DFT results

DFT-r2SCAN gives TiFeRuGa [I4̄m2, #119] a net magnetic moment μ of 0.00 μB/atom.